Crystal & Space group & Functional & Average bond length from I to its 5 closest atoms [Å] \\
\hline
Ba$_4$Cu$_2$O$_4$IClBr$_2$ & Amm2 & DFT (r2SCAN) & 3.539 \\